First-principles data

According to r2SCAN on HSE06 geometries, the Ca(Al)–Si(Al) complex in α-Al₂O₃ (charge +2, spin 1, about C1 symmetry, nucleus: Al with 6 O at 1.80 to 2.20 Å, 2.2 Å from the atom with the most spin) has an aluminum-27 nuclear quadrupole coupling eQV_zz/h of -6.71 MHz and an integrated spin magnetization in the atom's Voronoi volume of -0.005 electrons.
According to PBEsol on HSE06 geometries, vanadium incorporated on the Al sublattice in wurtzite AlN (charge +1, spin 1/2, about Cs symmetry, nucleus: Al with 4 N at 1.87 to 1.92 Å, 3.15 Å from the atom with the most spin, mean of 2 alike) (remark: not a gapped ground state in this method; sensitive to the k-mesh) has an aluminum-27 nuclear quadrupole coupling eQV_zz/h of 3.71 MHz and an integrated spin magnetization in the atom's Voronoi volume of 0.005 electrons.